MgBCH [P2/m] by r2SCAN → net magnetic moment μ 0.00 μB per atom